At the HSE06 level, GeBr2F2 in C2/c, no. 15 shows a calculated least direct gap of 4.86 eV and a calculated band gap with spin-orbit coupling of 4.74 eV.

According to HSE06, Mg2Al2Te2Se3 in P-3m1, no. 164 has a calculated least direct gap of 2.97 eV.